DFT results

compound; space group; system; method; remark; specific surface energy [J/m2]
Co₄PtNi; No. 191; (112̄0) surface plane, thickness t = 6.0 Å; r²SCAN; -; 2.2
ordered RbCl₀.₈I₀.₂; No. 12; (100) surface plane, thickness t = 20.5 Å; HSE12s; doubtful: it includes the strain energy of another functional's geometry; 0.2
IrCu; No. 129; (001) surface plane, thickness t = 14.0 Å; PET-OMat-S (machine-learned potential); -; 3.2
Na3ScBr6; P-31c; (0001) surface, 19.4 Å film; r²SCAN; doubtful: it includes the strain energy of another functional's geometry; 0.1
FeSeS; P213; (001) surface, 13.8 Å film; HSE; -; 0.9
TiNiAl2; P3m1; (11-20) surface, 7.0 Å film; EAM (force field); -; 1.3
Ti₃Al₇; No. 12; (110) surface plane, thickness t = 15.0 Å; LDA; doubtful: it includes the strain energy of another functional's geometry; 2.0
Bi₂AsS; No. 166; (112̄0) surface plane, thickness t = 8.0 Å; r²SCAN+SOC; doubtful: it includes the strain energy of another functional's geometry; 0.3
La2Pd6Al; R-3m; (0001) surface, 11.6 Å film; r²SCAN; -; 1.0
SrZrO₃; No. 15; (001) surface plane, thickness t = 8.3 Å; GGA-PBEsol; -; 0.9
SrHfP₂; No. 160; (112̄0) surface plane, thickness t = 7.6 Å; r²SCAN; -; 1.0
La₄PdZn; No. 124; (101) surface plane, thickness t = 9.3 Å; vdW-DF2; doubtful: it includes the strain energy of another functional's geometry; 0.6
Ti₂Sn; No. 194; (101̄0) surface plane, thickness t = 4.1 Å; GGA-PBEsol; -; 1.9
La₂AsSe; No. 141; (001) surface plane, thickness t = 12.1 Å; HSE; doubtful: it includes the strain energy of another functional's geometry; 0.6
Ru3Pt5; P4/mmm; (110) surface, 3.8 Å film; GGA-PBEsol; -; 2.5
orthorhombic Cd₂SnO₄; -; (010) surface plane, thickness t = 9.9 Å; r²SCAN+rVV10; -; 1.3